## CdSnGe2O7 (#5)
HSE06@PBE results
calculated E_g: 3.64 eV

## Sn4N4Cl3Br, sheet
HSE results
calculated E_g: 2.62 eV

## SrHfO3 (Amm2), at 10 GPa
HSEsol results
calculated E_g: 5.30 eV
experiment: SrHfO3 (cubic perovskite, Pm-3m) at ambient pressure: band gap 6.1 eV

## pyrite-type magnesium ditelluride (#205), -1.5% biaxial strain in the (111) plane
HSE06@PBE results
calculated E_g: 1.62 eV

## Cd2BVO6 (#146)
GW (G0W0@PBE) results
calculated E_g: 3.90 eV

## cubic perovskite rubidium trifluorozincate (#221)
GW (G0W0@PBE) results
calculated E_g: 6.82 eV

## Nb8Ni2SnSi (#89), +0.75% biaxial strain in the (110) plane
vdW-DF results
calculated E_g: 0.00 eV

## GeSi2N4 (#11)
PBE0@PBE results
calculated E_g: 5.73 eV